zinc-blende GaAs [F-43m], Ga on As's site next to a vacancy of As, charge +1; r²SCAN; q_Bader(As) for one atom 6.5 Å from the defect center: -0.65 e
one Zn atom adsorbed on the bare (0001) surface of α-Al₂O₃; HSE06//r2SCAN+rVV10 (remark: the same calculation in r2SCAN+rVV10 missed its lab check on barriers); adatom migration barrier for hopping in the most favorable direction: 0.089 eV
α-cristobalite SiO₂(101) with a single-silanol surface concentration of 4.9 × 10¹⁴ cm⁻², reaction O-TaCl2(OH)2* + H2O → O-TaCl(OH)3* + HCl (co-reactant's ligand exchange; following O-H* + TaCl5 → O-TaCl4* + HCl and then O-TaCl4* + H2O → O-TaCl3(OH)* + HCl and then O-TaCl3(OH)* + H2O → O-TaCl2(OH)2* + HCl; the grafted Ta is bonded to one O and one OH of the surface), 1.63 nm² supercell; transition-state theory on HSE06-D3(BJ)//r2SCAN+rVV10 (remark: r2SCAN+rVV10 missed its lab check on barriers; the products lie above the transition state; the saddle may be that of another motion); log10 of the reaction rate per free site (s⁻¹) from the gas phase at 1 Torr and 100 °C: 2.2; log10 of the reaction rate per free site (s⁻¹) from the gas phase at 1 Torr and 200 °C: 2.2; log10 of the reaction rate per free site (s⁻¹) from the gas phase at 1 Torr and 300 °C: 2.2; log10 of the reaction rate per free site (s⁻¹) from the gas phase at 1 Torr and 400 °C: 2.2; base-10 logarithm of the forward reaction rate constant (s⁻¹) from the adsorbed complex at 100 °C: 3.4; base-10 logarithm of the forward reaction rate constant (s⁻¹) from the adsorbed complex at 200 °C: 5.4
the reaction ScCp2* + H* → Sc(Cp)* + CpH* on Sc/Si-terminated ScSi(010) (axes c < a < b); rev-vdW-DF2 (remark: this method puts whole depositions too far uphill); ΔE of reaction with adsorbates at infinite separation: 1.84 eV
reaction TiBr4* → TiBr3* + Br* on Al-terminated γ-TiAl(110) precovered with 8.8 CH3 per nm², surface cell area 1.37 nm²; harmonic transition-state theory on r2SCAN+rVV10//rev-vdW-DF2 (remark: the same calculation in rev-vdW-DF2 missed its lab check on clean surfaces' barriers; the surface itself rearranges; the energy of spin polarization is rev-vdW-DF2's; the layer rearranges into a lower form than its reference; counts from the reactant's rearranged layer; the top may be too high, as its layer is in a higher form than the reactant's; the search may have missed a lower arrangement of the layer; may include a further rebuilding of the surface; the layer is metastable; only an estimate, as no saddle converged; the slab's lower magnetic state isn't used; may be too fast, as any rise to the separated fragments isn't counted); 200 °C forward rate constant, log10(k/s⁻¹): 2.9; 300 °C forward rate constant, log10(k/s⁻¹): 4.5; 400 °C forward rate constant, log10(k/s⁻¹): 5.6
[Ag(C₃H₃N₂)₂]- (solvent: water), linear, singlet, ligand bound by 2 ring N; ligand, in any protonation state: pyrazole; ωB97M-V/SMD//B3LYP-D4 with no outer waters; orbital energy of the HOMO: -8.635 eV; E_LUMO (possibly a diffuse state): 1.172 eV; solvation energy from a continuum solvent model: -202.3 kJ mol⁻¹; dipole moment about the center of mass: 3.33 D
the second transition state in the aqueous cleavage of the Si-C bond of Si(OH)F2-CH3 (a cluster model of a low-k organosilicate) by two HF, 3 further explicit waters, etchant at 1 mol/L, its parts already together, associative path; at this point: Si-C breaks and 3 H transfers; ωB97M-V/SMD//B3LYP-D4; Wiberg bond index of the Si–C bond to the leaving group: 0.43; q_IAO(central Si): 1.95 e; IAO partial charge of the leaving carbon atom: -0.94 e
O vacancy near the amorphous Al₂O₃/amorphous SiO₂ interface, 6.1 Å into the amorphous SiO2 from interface 1, total charge 0, reaction: among the atoms of Si-Si + HF, a step that breaks F-H and forms Si-H and Si-F; r²SCAN (remark: one path at one site in one model; a more direct path may be much lower; may include a change elsewhere in the stack; not checked against measurements); energy of the transition state relative to the final state: 4.26 eV